Computed values

Ga₃B₂As₅ [I-4m2, no. 119] was studied in PET-MAD-S 1.6 (machine-learned potential), where its ΔEf equals -0.16 eV per atom. Cd₄SeTe₃ [P-4m2, no. 115] was studied in HSE, where its computed minimum direct band gap equals 1.429 eV.